DFT results

When Mg3IrZn2 in P2/m is calculated with DFT-r2SCAN, the PDOS(EF) of iridium 5d orbitals per eV per atom of Ir is 0.37 and the PDOS(EF) of zinc 3d orbitals per eV per atom of Zn is 0.004. We ran DFT-r2SCAN on Zr5AlPb2 in I4/mcm and found that its PDOS(EF) of zirconium 4d orbitals per eV per atom of Zr is 1.17, its PDOS(EF) of aluminum 3p orbitals per eV per atom of Al is 0.16, its PDOS(EF) of lead 6s orbitals per eV per atom of Pb is 0.012 and its PDOS(EF) of lead 6p orbitals per eV per atom of Pb is 0.13. We ran r2SCAN+rVV10 on SnVTe4 in C2/m and found that its PDOS(EF) of tin 5s orbitals per eV per atom of Sn is 0.018, its PDOS(EF) of tin 5p orbitals per eV per atom of Sn is 0.069, its PDOS(EF) of vanadium 3d orbitals per eV per atom of V is 0.66, its PDOS(EF) of tellurium 5s orbitals per eV per atom of Te is 0.008 and its PDOS(EF) of tellurium 5p orbitals per eV per atom of Te is 0.48. We ran DFT-r2SCAN on Pt5InTe in P4/mmm and found that its PDOS(EF) of platinum 5d orbitals per eV per atom of Pt is 0.37, its PDOS(EF) of indium 5s orbitals per eV per atom of In is 0.042, its PDOS(EF) of indium 5p orbitals per eV per atom of In is 0.28, its PDOS(EF) of tellurium 5s orbitals per eV per atom of Te is 0.13 and its PDOS(EF) of tellurium 5p orbitals per eV per atom of Te is 0.21. When Y3Ag8 in C2/m is calculated with DFT-r2SCAN, the PDOS(EF) of yttrium 4d orbitals per eV per atom of Y is 0.96 and the PDOS(EF) of silver 4d orbitals per eV per atom of Ag is 0.046. We ran DFT-r2SCAN on Y2Co2In in C2/c and found that its PDOS(EF) of yttrium 4d orbitals per eV per atom of Y is 0.61, its PDOS(EF) of cobalt 3d orbitals per eV per atom of Co is 0.92, its PDOS(EF) of indium 5s orbitals per eV per atom of In is 0.040 and its PDOS(EF) of indium 5p orbitals per eV per atom of In is 0.62. We ran DFT-r2SCAN on EuHgSn in P63mc and found that its PDOS(EF) of europium 5d orbitals per eV per atom of Eu is 0.14, its PDOS(EF) of europium 4f orbitals per eV per atom of Eu is 0.099, its PDOS(EF) of mercury 5d orbitals per eV per atom of Hg is 0.009, its PDOS(EF) of tin 5s orbitals per eV per atom of Sn is 0.008 and its PDOS(EF) of tin 5p orbitals per eV per atom of Sn is 0.098. When SrAgGa2 in R-3m is calculated with DFT-r2SCAN, the PDOS(EF) of strontium 4d orbitals per eV per atom of Sr is 0.47, the PDOS(EF) of silver 4d orbitals per eV per atom of Ag is 0.074, the PDOS(EF) of gallium 4s orbitals per eV per atom of Ga is 0.045 and the PDOS(EF) of gallium 4p orbitals per eV per atom of Ga is 0.52.